Calculated properties

the Pt-Mn-Al compound Pt2MnAl (I4/mmm, #139) was studied in r2SCAN + SOC, where its manganese orbital moment m_orb for S ∥ c equals 0.015 μB and its local orbital moment on Mn for spin quantisation along the a axis equals 0.029 μB.

silicon dioxide (P21/c, #14) (calculated at 300 K) was studied in r²SCAN, where its phonon frequency at 50% of cumulative κ_lat (grain size 100 nm) equals 120 cm-1 and its phonon frequency at 90% of cumulative κ_lat (grain size 100 nm) equals 469 cm-1.

Within HSE, calcium incorporated on the lanthanum sublattice complexed with calcium incorporated on the lanthanum sublattice in rhombohedral perovskite LAO (remark: the host may rearrange around Ca_La–Ca_La(0)) is found to have a metastable acceptor level (0/-) above Ev of 0.77 eV and a metastable acceptor level (0/-) below Ec of 4.69 eV.

the V-Fe-Pt compound VFePt2 (P4/mmm, #123) was studied in r²SCAN, where its principal component of the electric field gradient at the platinum site equals 3.08 ×10²¹ V/m² and its quadrupole asymmetry parameter for platinum equals 0.00.

Within r2SCAN+rVV10 with HSE06 band edges, Immm Ti3B4(001) on I23 Bi12SiO20(100) (remark: this method failed a lab check: a barrier's change between two metals on one substrate) is found to have an n-type Schottky barrier height of 0.01 eV.

the Ir-Cu-Ga compound IrCuGa (P-6m2, #187) was studied in r²SCAN, where its principal component of the electric field gradient at the iridium site equals -18.9 ×10²¹ V/m², its quadrupole asymmetry parameter for iridium equals 0.00, its Ir quadrupolar coupling constant CQ (absolute value) equals 372 MHz, its highest Ir NQR frequency equals 186 MHz and its principal component of the electric field gradient at the copper site equals 0.04 ×10²¹ V/m².

rubidium thallium niobium bromide (RbTl2NbBr8) (P2/m, #10) was studied in r2SCAN+rVV10 shifted to the HSE06 gap, where its α_direct at λ = 589 nm equals 13 per μm.

Within r²SCAN, Sr4CaMn2O6S2 (P-4m2, #115) is found to have a TC of 76 K, a T_MFA of 141 K, a Curie-Weiss temperature θCW of 141 K, an energy width of the spin-wave spectrum of 38 meV, a magnon stiffness constant D of 16 meV Å² and an exchange stiffness coefficient of 0.20 pJ/m.

the Hf-Nb-Cr compound HfNbCr (Imma, #74) was studied in r2SCAN + SOC, where its magnetic anisotropy constant K equals 0.26 MJ/m³ and its MAE equals 0.088 meV per magnetic atom.

Within r2SCAN + SOC, yttrium telluride (YTe2) (P4/nmm, #129) (remark: The undoped crystal's own electrons and holes change the coefficient by 10 μV/K or more up to 10²⁰ per cm³ at 300 K, up to 10²¹ at 600 K and up to 10²¹ at 900 K, and the second set's often at heavier doping and lower temperature too. Those values hang on the overlap, and on giving electrons and holes the same relaxation time. r2SCAN can close a real gap) is found to have a thermoelectric power of the undoped crystal parallel to the a axis at 600 K of 2 μV K⁻¹.

Within r²SCAN, strontianite (strontium carbonate) (Pnma, #62) (calculated at 600 K) is found to have a lattice contribution to the thermal conductivity along a within one grain of size 100 nm of 1.8 W/(m K).

Holes in antiperovskite Sm3TlC was studied in HSE, where its Seebeck coefficient S at T = 600 K and doping concentration 1e+18 cm⁻³ equals 17 μV K⁻¹, its Seebeck coefficient S at T = 600 K and doping concentration 1e+19 cm⁻³ equals 21 μV K⁻¹, its Seebeck coefficient S at T = 600 K and doping concentration 1e+20 cm⁻³ equals 63 μV K⁻¹ and its Seebeck coefficient S at T = 600 K and doping concentration 1e+21 cm⁻³ equals 113 μV K⁻¹.

C44H28LiN4 (P-1, #2) was studied in r2SCAN+rVV10, where its heat of formation equals 0.04 eV atom⁻¹.

Within r2SCAN + SOC, Sr2Cr2OSe2F2 (I4/mmm) is found to have a chromium orbital moment m_orb for S ∥ c of -0.014 μB and a local orbital moment on Cr for spin quantisation along the a axis of -0.006 μB.

HgPdCl6 (P-31c) was studied in r2SCAN+rVV10, where its principal component of the electric field gradient at the mercury site equals 8.68 ×10²¹ V/m², its quadrupole asymmetry parameter for mercury equals 0.00, its Hg quadrupolar coupling constant CQ (absolute value) equals 81.2 MHz and its highest Hg NQR frequency equals 40.6 MHz.

Within r2SCAN + SOC, holes in zirconium aluminum carbide (Zr3Al4C6) (R-3m, #166) (remark: The undoped crystal's own electrons and holes change the coefficient by 10 μV/K or more up to 10²¹ per cm³ at 300 K, up to 10²¹ at 600 K and up to 10²¹ at 900 K, and the second set's often at heavier doping and lower temperature too. Those values hang on the overlap, and on giving electrons and holes the same relaxation time. r2SCAN can close a real gap. HSE06 gives these bands no gap) is found to have a Seebeck coefficient S at T = 600 K and doping concentration 1e+18 cm⁻³ of 4 μV K⁻¹ and a Seebeck coefficient S at T = 600 K and doping concentration 1e+19 cm⁻³ of 4 μV K⁻¹.